Calculated properties

With r2SCAN+rVV10, we obtain for a 5-atom Re cluster on bare CoSi2(111), ending in a Si-Co-Si trilayer (lowest form found, unreacted with the surface) (remark: this method missed its lab check; a much lower form counts as reacted only by a slightly stretched bond; rests on an intact structure that is metastable against reacting with the surface; the program warned about an electronic state; the flat form isn't level) an energy to remove one atom from the cluster as an isolated adatom of -1.21 eV.
With r2SCAN+rVV10, we obtain for Fe_6 on clean Si(100)-p(2×2) with buckled dimers (most stable cluster geometry obtained, surface reaction not included) (remark: this method missed its lab check; an atom lies within the surface; the lowest form lies wholly beneath the top layer; includes a change of depth between the clusters; the intact adatom is only metastable; a larger cell may hold a lower, longer shape; rests on an intact structure that is metastable against reacting with the surface; its magnetic state differs between methods; the flat form isn't level) an energy to remove one atom from the cluster as an isolated adatom of 0.78 eV.